First-principles data

crystal  symmetry  theory  interband imaginary permittivity ε″ at 3 eV  interband imaginary permittivity ε″ at 5 eV
trigonal ScMg₃Cu₈  P3m1  DFT-r2SCAN  7.7  5.0